Calculated properties

Task: estimate the HSE06 result for zirconium incorporated on the scandium sublattice (8-fold site) in Sc5Si3 (P6_3/mcm, hexagonal) (1 in every 30 substituted).
Answer: density of states within about 0.4 eV of the Fermi level 0.439 states/eV per atom